Simulation summary

Calculations on trigonal ZrSnS<sub>2</sub>Te<sub>2</sub> in P3m1, no. 156 with r2SCAN+D3(BJ) yield a N(E) within ~0.2 eV of E<sub>F</sub> of 0.162 states/eV per atom. Calculations on W2B in I4/mcm (-0.75% biaxial strain in the (110) plane) with HSE yield a N(E) within ~0.2 eV of E<sub>F</sub> of 0.430 states/eV per atom.